Simulation summary

formula	symmetry	system	measured	functional	formation energy [eV/atom]
H6OsTh	R-3m, No. 166	-	-	GGA-PBEsol	-0.45
Cs4AuBr3	Cmmm	-	-	BEEF-vdW	-1.63
potassium hexachlorostannate	P-3m1, No. 164	-	K2SnCl6 (Fm-3m): formation enthalpy = -1518 kJ/mol (single crystal, 298 K)	SOGGA	-1.47
HfPtS3Te	P3m1	-	-	r²SCAN+D3(BJ)	-1.12
Ba2GaTe4	P21/m, No. 11	-	-	PET-OMat-S (machine-learned potential)	-1.15
LaFe2Ga2	I4/mmm	-	-	r²SCAN	-0.24
Ag4S3Se	Pm, No. 6	-	-	r²SCAN	-0.06
InLiSeTe	R3m, No. 160	-	-	PET-OMat-S (machine-learned potential)	-0.73
Ti3Al	I4/mmm	-	Ti3Al (P63/mmc): formation enthalpy = -100.4 kJ/mol, or -0.2602 eV/atom (300 K)	LDA	-0.27
Sr2MgAlIn2	Cm	-	-	HSE	-0.38
CdO4Zn3	R3m, No. 160	-	-	HSE	-1.37
BrClI2Rb2	P-1, No. 2	superlattice, 2/2 stacking	-	r²SCAN	-1.52
In3SbTe4Zn	P1, No. 1	-	-	PET-OMat-S+D3(BJ) (machine-learned potential)	-0.25
Al3InO6	Cm, No. 8	-	-	r²SCAN	-2.87
GeNiTi	Pnma, No. 62	-	-	r²SCAN	-0.71
AlMgZr2	P4/mmm, No. 123	-	-	r²SCAN	-0.25